Simulation summary

With HSE06 hybrid DFT, we obtain for monoclinic BiSi3Te6 in C2/m, No. 12 a theoretical band gap of 1.4 eV. Calculations on BaCu2TeSe in Pnma with HSE06+D3 yield a theoretical band gap of 1.3 eV.